Simulation summary

When an R-stacked MoSe2(top)/WSe2(bottom) bilayer in the AbA CaC registry (sites lettered from the bottom, anions in capitals, strained to a common lattice) is calculated with rev-vdW-DF2 (remark: not checked against measurements), the vacuum-aligned VBM (upper-side vacuum) is -5.278 eV and the E_CBM − E_vac (top side) is -4.066 eV.
We ran PBEsol ΔSCF on r2SCAN+rVV10 geometries on an I atom (bonded to 2 Ru of the surface) of reacted SiH2I2 (split into SiH (on Ru), H (on Ru), I (on Ru) and I (on Al and Ru)) on clean RuAl(110) (coverage 1.00 per nm²) (remark: its lab check passed, but had no case like this; other products may be lower) and found that its I 3d5/2 core-level binding energy relative to EF (calibrated against one experimental peak) is 619.68 eV.
We ran rev-vdW-DF2//r2SCAN+rVV10 on a full inhibitor layer of bis(dimethylamino)dimethylsilane (bound by SiMe2(NMe2)2 + H* → SiC4H12N* + C2H7N) on a-HfO2 slab with 6.7 surface OH per nm² (1.19 nm² cell, 1.7 molecules per nm²) (remark: r2SCAN+rVV10 missed its lab check on layers' densities and losses; one patch of a glass that a learned potential made; sensitive to the site; the full layer is bonded otherwise than a lone molecule) and found that its mean energy of reaction per molecule is -1.20 eV and its ΔE_rxn for re-adsorbing the most weakly bound molecule is -1.14 eV.
When wurtzite GaN with 8.33% Y on the cation sublattice ((0001) film at 0% biaxial strain, one quasi-random Ga44Y4N48 cell, uniform polarization reversal through the layered hexagonal structure) is calculated with r2SCAN+rVV10, the V‡ per cation site is 23.13 Å^3, the saddle-point c/a ratio is 1.583 and the computed bandgap (at the transition state) is 2.26 eV.
We ran DFT-r2SCAN on the point defect Zr_Si in α-quartz O2Si (space group P3_221) (in its lowest form at each charge) (remark: not checked against measurements) and found that its P_min (q = 0), lowest principal value of the elastic dipole tensor Pij (P > 0 for expansion) is 0.3 eV, its second-largest principal component of the elastic dipole tensor for charge state 0 (positive if the defect expands the lattice) is 5.2 eV and its largest principal value of the elastic dipole tensor in charge state 0 (positive for lattice expansion) is 10.3 eV.
When a Zn atom (bonded to 4 O; to 5 O without the defect; 2.58 Å from the defect) at interstitial H (charge -1; as a hydroxyl; nearest metals Zn at 2.6 Å, Ga at 2.7 Å, In at 2.7 Å, Zn at 2.8 Å and Ga at 2.8 Å) in InGaZnO4 in the amorphous phase is calculated with DFT-r2SCAN (remark: not checked against measurements; a learned potential made the glass; metals trap two of the electrons, and in HSE06 such forms are almost never as stable as charge +1; without the cell's charged background, about 0.2 eV higher per unit of positive charge; with the core hole its sign may differ), the initial-state Zn 1s core-level binding energy shift relative to the Zn average in the defect-free film is 0.02 eV and the Zn 1s binding energy shift in the initial-state approximation, relative to the same atom without the defect is -0.07 eV.
When the reaction O2* → 2 O* on Ru/Si-terminated CsCl-type RuSi(110) precovered with 13.4 O per nm² (0.97 nm² cell) is calculated with RPBE//rev-vdW-DF2 (remark: the surface itself rearranges; the layer rearranges into a lower form than its reference; the layer has a lower arrangement that the search missed; the layer rearranges into a higher form than its reference, and a lower one may exist; may include a further rebuilding of the surface; the path may rise further; only an estimate, as no saddle converged), the Ea,rev (from separately adsorbed products) is 2.89 eV.
When bis(cyclopentadienyl)dimethylhafnium adsorbed on a full inhibitor layer of acetic acid (bound by AcOH + NH2* → C2H3O2* + NH3; 4.3 per nm²) on non-crystalline Si3N4 with 4.3 surface NH2 and 4.3 surface NH per square nanometer (1.16 nm² cell, gas at 10 Pa) is calculated with transition-state theory on HSE06-D3(BJ)//r2SCAN+rVV10 (remark: not checked against measurements; one patch of a glass that a learned potential made; the slab has a lower form; with estimated vibrations), the log10 of the equilibrium site occupancy (fraction of sites) by the intact molecule at 250 °C, neglecting reactions is -6.1.
When wurtzite AlN with 4.17% B on the cation sublattice ((0001) film at +2% biaxial strain, one quasi-random Al46B2N48 cell, uniform polarization reversal through the layered hexagonal structure) is calculated with DFT-r2SCAN, the Ps along c (ΔP/2) is 127.8 μC/cm².
When the reaction Ru(chd)(CO)3 → RuC9H8O3* (in which its C bonds to the surface's N; Ru(chd)(CO)3 = tricarbonyl(1,3-cyclohexadiene)ruthenium) on bare TiN(100) (1.16 nm² cell, gas at 10 Pa) is calculated with transition-state theory on r2SCAN+rVV10 (remark: this method missed its lab check on sticking probabilities; a structure isn't fully relaxed; the product can fall back, so it assumes a further step that takes 1 s; with estimated vibrations), the log10 of net reaction events per site per second at 150 °C, disregarding competing reactions is -0.5, the log10 of net reaction events per site per second at 250 °C, disregarding competing reactions is -1.4, the log10 of net reaction events per site per second at 350 °C, disregarding competing reactions is -3.6 and the log10 of net reaction events per site per second at 450 °C, disregarding competing reactions is -5.2.
We ran LAK on BIrLi (space group Fddd) (r2SCAN structure, axes a < b < c) and found that its specific Sharvin conductance, (001) plane is 0.0920 ×10¹⁵ S/m², its specific Sharvin conductance, (100) plane is 0.124 ×10¹⁵ S/m², its specific Sharvin conductance, (010) plane is 0.158 ×10¹⁵ S/m², its specific Sharvin conductance, (110) plane is 0.141 ×10¹⁵ S/m², its specific Sharvin conductance, (101) plane is 0.129 ×10¹⁵ S/m² and its specific Sharvin conductance, (011) plane is 0.142 ×10¹⁵ S/m².
When one Au atom on a free-standing 1H-MoSe2 sheet missing one complete MoSe_6 trigonal prism (where it lands, in a periodic sheet of 74 atoms) is calculated with r2SCAN+rVV10 (remark: the spin state depends on the k-mesh), the highest occupied eigenvalue aligned to the electrostatic vacuum potential on the atom's side is -5.44 eV and the lowest unoccupied eigenvalue aligned to the electrostatic vacuum potential on the atom's side is -5.17 eV.
We ran r2SCAN+rVV10 on a freestanding Hf0.5Zr0.5O2 membrane with (010) faces and 6 cation layers, derived from the monoclinic P21/c polymorph (Hf and Zr in alternate planes, with 2 × (O replaced by NH) on each face per 27 Å² cell) (remark: not checked against measurements) and found that its layer-averaged bond length for cation layer 1 (layer 1 outermost, both faces averaged) is 2.116 Å, its layer-averaged bond length for cation layer 2 (layer 1 outermost, both faces averaged) is 2.151 Å and its layer-averaged bond length for cation layer 3 (layer 1 outermost, both faces averaged) is 2.129 Å.
When gaseous YI2(OH) (name: hydroxodiiodoyttrium) is calculated with ωB97M-V without VV10//ωB97X-D3(BJ) (remark: not checked against measurements), the mean static electronic polarisability is 17.0 Å^3.
When an O vacancy with added 2 H near the interface of amorphous SiO2 on amorphous InGaZnO4 (model 2) (6.6 Å into the amorphous InGaZnO4 from interface 1) is calculated with HISS (remark: one site in one model; shallow levels aren't counted; the passivant doesn't stay bonded at the defect; includes a wider rearrangement of the stack), the thermodynamically stable charge state for all Fermi levels in the gap of amorphous InGaZnO4 is 4 e.
We ran ωB97M-V//ωB97X-D3(BJ) on gaseous RhBr(CO)2⁺ (cation of: bromodicarbonylrhodium) and found that its ground-state 2S + 1 value is 2.
When gaseous ZrBr (name: zirconium monobromide) is calculated with B2GP-PLYP-D3(BJ)//ωB97X-D3(BJ) (remark: not checked against measurements; spin-contaminated), the anion VDE is 1.16 eV.
When the gas-phase dissociation InF2(OH) → InF(OH) + F is calculated with CCSD(T)//ωB97X-D3(BJ) (remark: not checked against measurements), the bond cleavage energy at 0 K is 4.53 eV.
When the 180° domain wall on (010) in polar orthorhombic (Pca21) Hf0.750Ti0.250O2 (with the tetragonal pattern reversed and the polar layers in register, which is locally Pbca, one random arrangement of 168 sites) is calculated with LDA on r2SCAN+rVV10 geometries (remark: not checked against measurements), the domain wall energy per unit area is -17 mJ/m² and the mean barrier for the wall to move one step, held flat (with oxygen crossing the cation plane) is 205 mJ/m².
We ran ωB97M-V//ωB97X-D3(BJ) on the gas-phase ion-pair formation e⁻ + TaCl2Br2 → TaClBr2⁺ + Cl⁻ + e⁻ (remark: not checked against measurements) and found that its reaction threshold energy from thermochemistry at 0 K is 8.26 eV.
When aqueous-phase Si–N bond rupture by H3PO4 at a corner SiF-NH linkage (silicon nitride modelled as a Si4(NH)6 cage with H on its other corners) (3 further explicit waters, etchant at 1 mol/L, associative path) is calculated with PBE0-D3(BJ)/SMD//B3LYP-D4 (remark: this method missed its lab check; in ωB97M-V/SMD it lies below a neighboring minimum, so is no barrier from that side), the G(TS2) − G(separated reactants) for the Si–N bond-breaking step at 25 °C is -27.5 kJ mol⁻¹.
We ran transition-state theory on rev-vdW-DF2//r2SCAN+rVV10 on the reaction O-[C3H9Si]* + MoO2Cl2 → O-MoO2Cl* + [C3H9Si]Cl at a full inhibitor layer of (dimethylamino)trimethylsilane (bound by SiMe3(NMe2) + H* → SiC3H9* + C2H7N; 3.0 per nm²) on hydroxylated m-ZrO2(-111) with 4.5 × 10¹⁴ bridging OH/cm² (1.33 nm² cell, gas at 10 Pa) (remark: not checked against measurements; from a constrained structure, not a true saddle; the top may be a constrained point on the way into the layer; with estimated vibrations) and found that its Arrhenius activation energy for reaction from the adsorbed state (400 °C) is 1.09 eV, its lg(k/s⁻¹) for the reaction starting from the adsorbed state, 400 °C is 2.9, its log kb (base 10, backward reaction, s⁻¹) at 400 °C is -0.1 and its log10 of the reaction probability at 400 °C is -12.8.
When the dissociation of WF3Cl2 into WF2Cl2 and F in the gas phase is calculated with ωB97M-V//ωB97X-D3(BJ) (remark: not checked against measurements), the bond cleavage energy at 0 K is 4.76 eV.
We ran rev-vdW-DF2//r2SCAN+rVV10 on the etch step ClF3(g) → ClF2 (near the surface, with no covalent bond to it) + F (on 1 C), where the ClF2 is held as an anion (ClF3 breaking its Cl-F bond) on free sheet of graphene (1.30 nm² cell) (remark: not checked against measurements) and found that its activation energy from the initial state is 0.24 eV, its saddle-point energy relative to the separated reactants is -0.29 eV and its reverse activation energy is 0.42 eV.